DFT results

According to r2SCAN+U, Zn2FeWO6 (P1) has an elastic tensor component C$_{11}$ of 276 GPa, an elastic tensor component C$_{12}$ of 136 GPa, an elastic tensor component C$_{13}$ of 108 GPa, an elastic tensor component C$_{22}$ of 240 GPa, an elastic tensor component C$_{23}$ of 101 GPa and an elastic tensor component C$_{33}$ of 229 GPa. At the DFT-r2SCAN level, Ti$_{4}$Mn$_{2}$In$_{5}$ (P2/m, monoclinic) shows an elastic tensor component C$_{44}$ of 60.2 GPa, an elastic tensor component C$_{55}$ of 46.7 GPa, an elastic tensor component C$_{66}$ of 63.9 GPa, an elastic tensor component C$_{15}$ of -18.1 GPa, an elastic tensor component C$_{25}$ of 6.3 GPa and an elastic tensor component C$_{35}$ of -0.5 GPa. At the DFT-r2SCAN level, Mg$_{8}$Zn$_{2}$Sn (C2/m, monoclinic) shows an elastic tensor component C$_{11}$ of 60.8 GPa, an elastic tensor component C$_{12}$ of 28.0 GPa, an elastic tensor component C$_{13}$ of 31.5 GPa, an elastic tensor component C$_{22}$ of 85.0 GPa, an elastic tensor component C$_{23}$ of 31.2 GPa and an elastic tensor component C$_{33}$ of 81.6 GPa. At the r2SCAN+rVV10 level, C$_{2}$H$_{8}$NNaO$_{6}$P$_{2}$ (P$\bar{1}$, triclinic) shows an elastic tensor component C$_{45}$ of 0.9 GPa, an elastic tensor component C$_{46}$ of 2.3 GPa and an elastic tensor component C$_{56}$ of -6.1 GPa. According to DFT-r2SCAN, V2RhPd6 (C2/m) has an elastic tensor component C$_{11}$ of 251 GPa, an elastic tensor component C$_{12}$ of 154 GPa, an elastic tensor component C$_{13}$ of 140 GPa, an elastic tensor component C$_{22}$ of 259 GPa, an elastic tensor component C$_{23}$ of 156 GPa and an elastic tensor component C$_{33}$ of 254 GPa. According to r2SCAN+rVV10, La$_{8}$SnBi$_{5}$ (I$\bar{4}$, tetragonal) has an elastic tensor component C$_{11}$ of 104 GPa, an elastic tensor component C$_{12}$ of 28.2 GPa, an elastic tensor component C$_{13}$ of 28.3 GPa, an elastic tensor component C$_{33}$ of 102 GPa, an elastic tensor component C$_{44}$ of 22.3 GPa and an elastic tensor component C$_{66}$ of 22.8 GPa. At the DFT-r2SCAN level, Zr$_{2}$GaSn (P2$_{1}$/m, monoclinic) shows an elastic tensor component C$_{46}$ of 28.9 GPa. According to DFT-r2SCAN, YSc4S6 (Cmcm) has an elastic tensor component C$_{44}$ of 32.1 GPa, an elastic tensor component C$_{55}$ of 51.5 GPa and an elastic tensor component C$_{66}$ of 76.7 GPa. At the DFT-r2SCAN level, Hf$_{2}$CN (R$\bar{3}$m, rhombohedral) shows an elastic tensor component C$_{11}$ of 530 GPa, an elastic tensor component C$_{12}$ of 126 GPa, an elastic tensor component C$_{13}$ of 140 GPa, an elastic tensor component C$_{33}$ of 502 GPa, an elastic tensor component C$_{44}$ of 205 GPa and an elastic tensor component C$_{14}$ of 12.5 GPa. At the DFT-r2SCAN level, Nb4AlC2S (P-6m2) shows an elastic tensor component C$_{11}$ of 330 GPa, an elastic tensor component C$_{12}$ of 81.6 GPa, an elastic tensor component C$_{13}$ of 143 GPa, an elastic tensor component C$_{33}$ of 308 GPa and an elastic tensor component C$_{44}$ of 141 GPa. At the DFT-r2SCAN level, cubic ZrOS shows an elastic tensor component C$_{11}$ of 217 GPa, an elastic tensor component C$_{12}$ of 106 GPa and an elastic tensor component C$_{44}$ of 60.4 GPa. At the DFT-r2SCAN level, FePtCu (P2$_{1}$/m, monoclinic) shows an elastic tensor component C$_{44}$ of 45.2 GPa, an elastic tensor component C$_{55}$ of 72.7 GPa, an elastic tensor component C$_{66}$ of 29.0 GPa, an elastic tensor component C$_{15}$ of -2.2 GPa, an elastic tensor component C$_{25}$ of 9.5 GPa and an elastic tensor component C$_{35}$ of -0.4 GPa. At the DFT-r2SCAN level, Sr$_{2}$Au$_{2}$In (P4/mbm, tetragonal) (remark: elastically unstable) shows an elastic tensor component C$_{11}$ of 40.5 GPa, an elastic tensor component C$_{12}$ of 56.1 GPa, an elastic tensor component C$_{13}$ of 37.8 GPa, an elastic tensor component C$_{33}$ of 63.8 GPa, an elastic tensor component C$_{44}$ of 25.9 GPa and an elastic tensor component C$_{66}$ of 21.9 GPa. According to DFT-r2SCAN, Ti$_{3}$Si (I4/mmm, tetragonal) has an elastic tensor component C$_{11}$ of 190 GPa, an elastic tensor component C$_{12}$ of 141 GPa, an elastic tensor component C$_{13}$ of 85.1 GPa, an elastic tensor component C$_{33}$ of 241 GPa, an elastic tensor component C$_{44}$ of 103 GPa and an elastic tensor component C$_{66}$ of 130 GPa. At the DFT-r2SCAN level, C14 MgIr$_{2}$ shows an elastic tensor component C$_{11}$ of 347 GPa, an elastic tensor component C$_{12}$ of 173 GPa, an elastic tensor component C$_{13}$ of 141 GPa, an elastic tensor component C$_{33}$ of 350 GPa and an elastic tensor component C$_{44}$ of 35.9 GPa. According to DFT-r2SCAN, ZnMoO4 (P-1) has an elastic tensor component C$_{24}$ of 3.1 GPa, an elastic tensor component C$_{25}$ of -1.7 GPa, an elastic tensor component C$_{26}$ of 3.3 GPa, an elastic tensor component C$_{34}$ of 8.0 GPa, an elastic tensor component C$_{35}$ of -0.9 GPa and an elastic tensor component C$_{36}$ of 2.1 GPa. According to DFT-r2SCAN, SrAg$_{2}$CuF$_{6}$ (P2$_{1}$/c, monoclinic) has an elastic tensor component C$_{44}$ of 14.5 GPa, an elastic tensor component C$_{55}$ of 14.2 GPa, an elastic tensor component C$_{66}$ of 26.0 GPa, an elastic tensor component C$_{15}$ of -3.5 GPa, an elastic tensor component C$_{25}$ of 5.9 GPa and an elastic tensor component C$_{35}$ of -1.9 GPa. At the r2SCAN+rVV10 level, Sc4GeTe4 (C2/m) shows an elastic tensor component C$_{44}$ of 32.3 GPa, an elastic tensor component C$_{55}$ of 34.0 GPa, an elastic tensor component C$_{66}$ of 42.9 GPa, an elastic tensor component C$_{15}$ of 0.6 GPa, an elastic tensor component C$_{25}$ of -5.3 GPa and an elastic tensor component C$_{35}$ of 14.6 GPa. At the DFT-r2SCAN level, SrBi$_{4}$Cu$_{3}$O$_{12}$ (Im$\bar{3}$, cubic) shows an elastic tensor component C$_{11}$ of 246 GPa, an elastic tensor component C$_{12}$ of 98.3 GPa and an elastic tensor component C$_{44}$ of 52.2 GPa. According to r2SCAN+rVV10, WS$_{8}$Cl$_{6}$ (P$\bar{1}$, triclinic) has an elastic tensor component C$_{11}$ of 24.2 GPa, an elastic tensor component C$_{12}$ of 7.9 GPa, an elastic tensor component C$_{13}$ of 7.1 GPa, an elastic tensor component C$_{22}$ of 24.2 GPa, an elastic tensor component C$_{23}$ of 7.5 GPa and an elastic tensor component C$_{33}$ of 16.1 GPa. At the r2SCAN+rVV10 level, Ag2CdSnTe3S (Cm) shows an elastic tensor component C$_{11}$ of 66.1 GPa, an elastic tensor component C$_{12}$ of 29.1 GPa, an elastic tensor component C$_{13}$ of 39.3 GPa, an elastic tensor component C$_{22}$ of 70.5 GPa, an elastic tensor component C$_{23}$ of 42.2 GPa and an elastic tensor component C$_{33}$ of 56.6 GPa. At the DFT-r2SCAN level, BaWN3 (C2/m) shows an elastic tensor component C$_{46}$ of 15.6 GPa. According to DFT-r2SCAN, Ca$_{2}$AgCuF$_{8}$ (P$\bar{1}$, triclinic) has an elastic tensor component C$_{24}$ of -17.4 GPa, an elastic tensor component C$_{25}$ of 3.0 GPa, an elastic tensor component C$_{26}$ of -11.9 GPa, an elastic tensor component C$_{34}$ of -4.2 GPa, an elastic tensor component C$_{35}$ of -1.1 GPa and an elastic tensor component C$_{36}$ of -2.9 GPa. According to DFT-r2SCAN, Ca$_{2}$RuIrSn$_{4}$ (Amm2, orthorhombic) has an elastic tensor component C$_{44}$ of 35.3 GPa, an elastic tensor component C$_{55}$ of 43.9 GPa and an elastic tensor component C$_{66}$ of 73.8 GPa. According to DFT-r2SCAN, SrSnGe (P3m1, trigonal) has an elastic tensor component C$_{11}$ of 91.9 GPa, an elastic tensor component C$_{12}$ of 29.2 GPa, an elastic tensor component C$_{13}$ of 26.7 GPa, an elastic tensor component C$_{33}$ of 57.8 GPa, an elastic tensor component C$_{44}$ of 31.8 GPa and an elastic tensor component C$_{14}$ of -14.0 GPa. At the r2SCAN+U+rVV10 level, Cr$_{2}$MoO$_{8}$ (Cm, monoclinic) shows an elastic tensor component C$_{11}$ of 245 GPa, an elastic tensor component C$_{12}$ of 99.3 GPa, an elastic tensor component C$_{13}$ of 48.4 GPa, an elastic tensor component C$_{22}$ of 219 GPa, an elastic tensor component C$_{23}$ of 33.4 GPa and an elastic tensor component C$_{33}$ of 40.3 GPa. At the r2SCAN+U level, NiV(PO$_{4}$)$_{2}$ (P2$_{1}$/m, monoclinic) shows an elastic tensor component C$_{11}$ of 161 GPa, an elastic tensor component C$_{12}$ of 14.3 GPa, an elastic tensor component C$_{13}$ of 68.3 GPa, an elastic tensor component C$_{22}$ of 135 GPa, an elastic tensor component C$_{23}$ of 12.9 GPa and an elastic tensor component C$_{33}$ of 189 GPa. At the DFT-r2SCAN level, Ba$_{3}$Au$_{2}$Ga$_{4}$ (C2/m, monoclinic) shows an elastic tensor component C$_{44}$ of 19.2 GPa, an elastic tensor component C$_{55}$ of 20.5 GPa, an elastic tensor component C$_{66}$ of 17.3 GPa, an elastic tensor component C$_{15}$ of -5.1 GPa, an elastic tensor component C$_{25}$ of -2.3 GPa and an elastic tensor component C$_{35}$ of -6.2 GPa. At the DFT-r2SCAN level, Gd4IrCd (F-43m) shows an elastic tensor component C$_{11}$ of 101 GPa, an elastic tensor component C$_{12}$ of 41.6 GPa and an elastic tensor component C$_{44}$ of 28.0 GPa. At the r2SCAN+U level, ZnNi4O5 (C2/m) shows an elastic tensor component C$_{11}$ of 332 GPa, an elastic tensor component C$_{12}$ of 150 GPa, an elastic tensor component C$_{13}$ of 142 GPa, an elastic tensor component C$_{22}$ of 341 GPa, an elastic tensor component C$_{23}$ of 137 GPa and an elastic tensor component C$_{33}$ of 345 GPa. At the DFT-r2SCAN level, Zr2NbAl (Cmcm) shows an elastic tensor component C$_{44}$ of 28.8 GPa, an elastic tensor component C$_{55}$ of 55.3 GPa and an elastic tensor component C$_{66}$ of 33.8 GPa. At the DFT-r2SCAN level, Sc$_{5}$HfIr$_{6}$ (Immm, orthorhombic) (remark: elastically unstable) shows an elastic tensor component C$_{44}$ of 85.2 GPa, an elastic tensor component C$_{55}$ of -52.4 GPa and an elastic tensor component C$_{66}$ of 84.7 GPa.